Computed values

compound & symmetry & theory & result \\
\hline
cubic AuGeSb & P213, cubic & PBEsol & softest optical mode frequency at q = 0 (negative if unstable) 53.52 cm^-1 \\
orthorhombic ordered Hf0.5Ti0.5PdW & Imm2, orthorhombic & r²SCAN & ΔEf -0.05 eV/atom \\